As dangling bond (backed by one Al, one Ga and one In) near the interface of Al2O3 on As-terminated In0.5Ga0.5As(001), 1.0 Å into the In0.5Ga0.5As from interface 2, the lower As-terminated (001) face of In0.5Ga0.5As against Al2O3, total charge 0, reaction: As-H + HCl → As-Cl + H2 by DFT-HSE06 (remark: one path at one site in one model; an end point may not be fully relaxed; more than one step, with one saddle converged; not checked against measurements) -> transition state (TS) energy with the non-interacting neutral passivated defect and HCl gas molecule as the reference 1.70 eV